Computed values

With r2SCAN+SOC, we obtain for neutral Cu<sub>Mg</sub> in MgLa<sub>2</sub>Cu<sub>3</sub>Zn<sub>4</sub> (No. 115) (pure-element reservoirs, 40-atom supercell) (remark: doubtful: it includes the strain energy of another functional's geometry) a formation energy of 0.15 eV.